| Formula | Symmetry | System | observed | Functional | Remark | Result |
|---|---|---|---|---|---|---|
| gas-phase ligand-exchange reaction Rh(CH3)Cl2 + Al(CH3)3 → Rh(CH3)2Cl + Al(CH3)2Cl | - | - | - | ωB97X-D3(BJ) | - | reacting Rh-Cl bond length in reactant 1 2.21 angstrom; MBO(Rh–Cl) for the reacting bond in the first reactant 1.04; Rh Hirshfeld charge (first reactant) 0.47 e; length of the aluminum–carbon bond that reacts in the second reactant 1.96 angstrom; Mayer bond order of the reacting Al-C bond in the second reactant 1.05; net atomic charge of Al in the second reactant from Hirshfeld analysis 0.59 e |
| rhombohedral perovskite LaAlO3 | - | zinc at an interstitial site | - | DD-RSH-CAM | a lower state may be missing; this method missed its lab check on levels | emission FWHM at room temperature for hole capture in charge state +1 0.61 eV |
| second transition state in the aqueous cleavage of the Ti-O bond of Ti(OH)3-OTi(OH)3 (a cluster model of TiO2) by NH2OH (by its O) | - | 3 further explicit waters, etchant at 1 mol/L, a path on which the metal first binds the new group; at this point: Ti-O breaks | - | B3LYP-D4/C-PCM | - | distance between the central Ti and the leaving O 2.829 angstrom; absolute value of the imaginary frequency 50 1/cm |
| β-Ga2O3 | C2/m, #12 | substitutional zinc impurity at the gallium site complexed with the gallium self-interstitial, Ga site (4 × O, 1.84–1.87 Å), q = +2 | - | DFT (r2SCAN) | such values missed their lab check | defect-induced change in the 1s binding energy of one oxygen atom 1.5 Å from the center of the defect (initial-state model, relative to the perfect crystal) 1.93 eV; ΔE_B(O 1s) relative to the perfect crystal (initial state, mean of 2 atoms 2.1 Å from the defect centre) 0.69 eV; defect-induced change in the 1s binding energy of one oxygen atom 2.2 Å from the center of the defect (initial-state model, relative to the perfect crystal) 0.23 eV; ΔE_B(O 1s) relative to the perfect crystal (initial state, mean of 2 atoms 3.1 Å from the defect centre) 1.08 eV; defect-induced change in the 1s binding energy of one oxygen atom 3.2 Å from the center of the defect (initial-state model, relative to the perfect crystal) 1.50 eV; ΔE_B(O 1s) relative to the perfect crystal (initial state, mean of 2 atoms 3.3 Å from the defect centre) 0.93 eV |
| [Au(HSO4)(OH)(H2O)2]⁺ + SO4²⁻ ⇌ [Au(SO4)2(H2O)2]⁻ + H2O (aq) | - | ligand, in any protonation state: sulfate | - | LC-ωPBE-D3(BJ)/SMD//B3LYP-D4 with no outer waters | the same calculation in ωB97M-V/SMD missed its lab check; the method's mean absolute error on like measurements is 10.4 log units | log K for binding at 25 °C 18.3 |
| AlN(0001) with three F for every four top Al atoms | - | reaction Al(OCH3)2* + F* + CH3OH(g) → Al(OCH3)3* + HF(g) at a top Al atom (originally bonded to 3 N and 3 F), 1.33 nm² supercell | - | ωB97M-V//r²SCAN+rVV10 | not checked against measurements; a state may be metastable; the polar slab has an unscreened field | reaction energy of the ligand's uptake 0.03 eV |
| C adatom on acetylacetonate-covered Mo(110) (2.3 ligands nm⁻²) | - | 1.75 nm² cell, acac: acetylacetonate | - | RPBE//rev-vdW-DF2 | the same calculation in rev-vdW-DF2 missed its lab check on clean surfaces; the layer has a lower arrangement that the search missed | ΔE_form (ref. CH4(g) and H2(g)) 1.18 eV |
| gas-phase reaction NbCl5 + HBr → NbBrCl4 + HCl | - | - | - | r²SCAN-D4//ωB97X-D3(BJ) | the same calculation in ωB97M-V missed its lab check on activation energies | enthalpy barrier at 298 K with respect to the free reactants on the singlet potential energy surface 7.2 kJ/mol |
| Bi diffusion in bulk Cu | - | - | - | DFT-PBEsol | the same calculation in r2SCAN missed its lab check | diffusion activation energy Q, including any defect formation 1.56 eV |
| HBr adsorbed on bare β-Si3N4(10-10) | - | coverage 0.76 per nm², intact | - | r²SCAN+rVV10 | at best metastable, as a reacted form is lower in r2SCAN+rVV10 | length of the shortest adsorbate-to-surface Br-Si bond 2.63 angstrom; largest change in Br-H bond length on adsorption 0.023 angstrom |
| amorphous HfO2 capacitor with Ti3AlC(001) electrodes | - | Hf atom (bonded to 6 O at 2.00 to 2.30 Å; bonded to the added O; 2.7 Å into the amorphous HfO2 from the electrode's outer plane) at interstitial O (1.8 Å into the amorphous HfO2 from the electrode's outer plane) in a stack | - | r²SCAN ΔSCF | atoms' shifts narrowly missed their lab check; one small model of the interface; the stack's own moments are left out; without the defect, a final state screened by an electron from the metal, up to 1 eV under the poorly screened one; a final state screened by an electron from the metal, up to 1 eV under the poorly screened one; the frozen core made Hf's shifts 21% too large in test molecules | defect-induced shift in the Hf 4f binding energy of the same atom 0.48 eV |
| the aqueous reaction S(O)2(OH)(OOH) + SiH(OH)(SiH3)2 → H2SO4 + SiH(OH)(SiH3)(OSiH3) | - | undissociated molecules at 1 mol/L in pure water, no explicit solvent | - | ωB97M-V/C-PCM//B3LYP-D4 | checked against only a few measurements | Gibbs free energy of reaction at 25 °C -550.6 kJ/mol |
| hexagonal Co | P63/mmc, #194 | (40-41)-oriented surface, unreconstructed stepped surface, (10-10) terraces with closely spaced top two planes, edge termination second lowest in PBEsol energy, with 6-fold coordinated Co as its least coordinated atom | Co (Fm-3m): mean surface energy 2.282 J/m² (high temperature, near melting point) | DFT-PBEsol | not checked against measurements | surface formation energy 2.95 J/m2 |
| bare InP(110) | - | recoil ejection of P from the surface, kick 25° from the outward normal at a random open azimuth to the P atom, which has 3 P-In bonds to the surface and lies 0.01 Å below the highest atom, 1.47 nm² cell at 0 K, one trajectory after a recoil of 7.278 eV | - | r²SCAN molecular dynamics | - | maximum restoring force on the P atom 2.90 eV/Å; height gained by the phosphorus atom at the force maximum 1.21 angstrom; trajectory angle to the surface normal upon detachment of the phosphorus 71 deg; lateral translational energy of P upon detachment from the surface 1.14 eV; total kinetic energy of the slab atoms at the moment the P comes clear 0.63 eV; greatest atomic displacement in the substrate at the instant the recoiling P escapes 0.83 angstrom |
| amorphous In-Zn oxide (In:Zn = 1:2) | - | Zn atom (bonded to 5 O; to 4 O without the defect; 3.16 Å from the defect) at interstitial H (charge -1; as a hydroxyl; nearest metals Zn at 2.5 Å, In at 2.8 Å, Zn at 2.9 Å, Zn at 3.1 Å and In at 3.1 Å) | - | DFT (r2SCAN) | such values missed their lab check; a learned potential made the glass; it may ionize in a larger cell; metals trap two of the electrons, and in HSE06 such forms are almost never as stable as charge +1 | nuclear quadrupole coupling constant C_Q of ⁶⁷Zn -29.5 MHz; quadrupolar asymmetry 0.55 |
| hexagonal SiC | P63mc, #186 | Nb dopant on the Si sublattice at the C core of the 30° Shockley partial on the basal plane, 4H polytype, Burgers vector 1/3⟨1-100⟩, line along ⟨11-20⟩, glide plane (0001), core structure: glide set, with its core atoms paired along the line, one defect per 12.3 Å of line | - | DFT (r2SCAN) | - | shortest bond length of Nb at the dislocation core in the -1 charge state 2.04 angstrom; net atomic charge of Nb at the dislocation core from Löwdin population analysis, charge state -1 1.24 e; separation between the most favourable binding site and the centre of the dislocation core in charge state -1 1.4 angstrom; Voronoi excess volume, before segregation, of its most favourable core site at charge -1 9.1 % |
| wet-etch step in which HF cleaves the Si-O bond of Si(CH2CH2CF3)(OH)2-OSiH3, a cluster representing a low-κ film or a silane monolayer, in aqueous solution | - | 3 additional explicit water molecules, 1 M etchant, associative mechanism | - | ωB97M-V/C-PCM//B3LYP-D4 | this method missed its lab check; the change with temperature is unreliable | decadic logarithm of the Eyring–Polanyi rate per bond in s⁻¹ at 80 °C with etchant at 1 mol dm⁻³ 0.7 |
| an O dangling bond (backed by one Si) with added H near the interface of amorphous SiO2 on monolayer MoS2 | - | 0.7 Å into the amorphous SiO2 from interface 2 | - | HSE06+D3(BJ) | one site in one model; includes a wider rearrangement of the stack; a lower structure may be missing; this method missed its lab check | binding energy relative to a free H atom, positive if bound, Fermi level at the gap center of 1L MoS2 4.78 eV; binding energy of H relative to the free atom (positive = bound), Fermi energy at the conduction band edge of monolayer MoS2 3.72 eV |
| the reaction ZrF* → Zr* + F* on Si-terminated ZrSi2(021) (axes c < a < b) | - | - | - | rev-vdW-DF2 | this method missed its lab check | activation barrier relative to the adsorbed reactant 1.68 eV |
| ScAl | Pm-3m | Na migration by the vacancy mechanism, on Sc's site, paired with a vacancy of Sc | - | PBEsol on r²SCAN geometries | the same calculation in r2SCAN missed its lab check; the whole cell distorts, so it may depend on the cell's size; an upper bound | activation energy of diffusion at a fixed vacancy concentration 1.73 eV |
| monolayer SnSSe on monolayer ZrS2, S-Sn-Se from the bottom, in AbC BcA stacking | - | registry given bottom first, anions in caps, strained to a shared lattice constant a | - | HSE06 on r²SCAN+rVV10 geometries | not checked against measurements | VBM at Γ relative to the vacuum level above -6.489 eV; contribution of layer 1 from the bottom to the valence band maximum 0.00 %; contribution of layer 2 from the bottom to the valence band maximum 100 %; E_CBM(M) − E_vac (top side) -4.925 eV; layer 1 contribution to the CBM (layers counted from the bottom) 38 %; layer 2 contribution to the CBM (layers counted from the bottom) 62 % |
| amorphous Ir45Ta55 with one Ta atom replaced by P | - | sample mean, one value per site | - | RPBE on r²SCAN geometries | not checked against measurements; a learned potential made the glass; only 1 site gave a value; sites were chosen for an easy hop of the host's atom | dopant–vacancy pair binding energy, adjacent Ta vacancy, positive if attractive -0.52 eV |
| a shorted capacitor of polar (Pca21) Hf0.5Zr0.5O2 (111) between Pt(111) electrodes | - | 6 cation planes thick, ordered alloy, fcc Pt strained to fit the film, abrupt single-domain model, polarization counted from cubic fluorite, with 1 O removed for each outermost cation at its top interface | - | r²SCAN+rVV10 | not checked against measurements; an electrode reconstructed; such voltages were far off in lab checks, mostly with the wrong sign | V_built-in (top-electrode minus bottom-electrode electron barrier, zero electric displacement) -0.92 V |
| elementary step Ni(CO)4* → Ni(CO)3* + CO* on NiAl(110) (Al/Ni termination) precovered with 4.3 CO per nm² | - | supercell area of 0.94 nm² | - | harmonic transition-state theory on optB88-vdW//rev-vdW-DF2 | the same calculation in rev-vdW-DF2 missed its lab check on clean surfaces' barriers; any barrier to entering the layer is left out; may be too fast, as any rise to the separated fragments isn't counted | log10 of the reactive sticking coefficient at 300 °C, neglecting site blocking by the layer 0.0 |
| alpha-Al2O3 | R-3c | F on O's site next to Zn on Al's site, in its lowest form at each charge | - | hybrid DFT (HSE06) | the supercell may bias an open shell's anisotropy; it may have changed its form; not checked against measurements | E_form(ε_biax = -2%) − E_form(ε_biax = 0), (001) plane, q = +1, E_F = E_V 351 meV |
| cubic RuTi | Pm-3m, #221 | substitutional osmium impurity at the titanium site | - | DFT (r2SCAN) | not checked against measurements; may not be converged with the cell's size | Os impurity formation energy, referenced to bulk Os and bulk Ti 3.10 eV |
| Al substituting for Ga near the a-Al2O3/a-InGaZnO4 interface | - | d = 1.1 Å from interface 1 into a-InGaZnO4, local coordination 4 × O | - | hybrid DFT (HSE06) | one site in one model; this method missed its lab check | isotropic 17O hyperfine parameter at the most spin-polarized atom in charge state +1 -51.9 MHz |
| surface reaction Si2Cl6(ads) → 2 SiCl3(ads) on Ni/Si-terminated NiSi(111) with 1.7 CH2CHCH2 per nm² coadsorbed | - | supercell area of 1.16 nm² | - | RPBE//rev-vdW-DF2 | the layer rearranges into a higher form than its reference, and a lower one may exist; DFT didn't follow the whole path; the reactant is unbound in this method, so this means little | activation barrier relative to the adsorbed reactant 2.14 eV |
| monoclinic HfO2 | P21/c, #14 | substitutional sulfur impurity at the oxygen site complexed with a substitutional tantalum impurity at the hafnium site, charge 0, spin 1/2, on the O site with 3 Hf at a mean 2.08 Å, about C1 symmetry, nucleus: O with 2 Hf at 2.06 to 2.08 Å and 1 Ta at 2.10 Å, 2.1 Å from the atom with the most spin | - | r²SCAN on HSE06 geometries | - | Voronoi atomic spin population ρ 0.046 electrons |
| amorphous phase of In-Ga-Zn-O with 5:1:6 cation stoichiometry | - | O atom (bonded to 2 In and 2 Zn; 2.90 Å from the defect) at an O vacancy holding two H (charge 0; as two H on metals; the missing O was bonded to 1 In and 2 Zn; nearest metals Zn at 1.9 Å, In at 2.1 Å, Zn at 2.1 Å, Zn at 2.8 Å and Zn at 3.0 Å) | - | DFT (r2SCAN) | not checked against measurements; a learned potential made the glass; includes a lasting rearrangement of the glass; with the core hole its sign may differ | initial-state O 1s core-level shift (CLS) from the mean O binding energy in the defect-free film 0.34 eV; initial-state ΔBE(O 1s) vs. the same atom without the defect 0.01 eV |
| additional O atom in a-W2N | - | mean over configurations, site fraction ½ on the most stable site, ideal triplet O2 gas reservoir | - | RPBE on rescaled r²SCAN geometries | not checked against measurements; a site's energy may be too low, if the glass itself settled; a cell of the glass isn't fully settled; a most stable site has a host atom moved to another place, and a lower one may have been missed; the glass itself settled at a site, which makes this unsure; a learned potential made the glass | gas pressure at 25 °C as log₁₀(p/bar) -85.4; gas pressure at 100 °C as log₁₀(p/bar) -66.3; gas pressure at 400 °C as log₁₀(p/bar) -32.7 |
| V_N–2H complex near the interface of Si3N4 on the polar Al0.25Ga0.75N faces | - | depth 1.4 Å in Al0.25Ga0.75N from interface 1 between metal-polar (0001) Al0.25Ga0.75N and Si3N4 | - | hybrid DFT (HSE06) | one site in one model; not checked against measurements | E_b relative to 2 free H atoms (positive if bound), at fixed charge q = -1 3.87 eV; dissociation energy into 2 free H atoms, Fermi level at the CBM of Al0.25Ga0.75N 3.87 eV |